Simulation summary

formula; system; theory; shortest distance from the molecule's H to an inhibitor's H [Å]; height of the precursor's Ru above the undisturbed layer's top heavy atom [Å]; net Bader charge of the adsorbed molecule [e]
bare Ru(0001); "bis(cyclopentadienyl)ruthenium adsorbed on a full inhibitor layer of pyridine (bound by pyridine → pyridine*; 2.5 per nm²), 1.57 nm² cell"; r²SCAN+rVV10; 2.09; 3.2; 0.01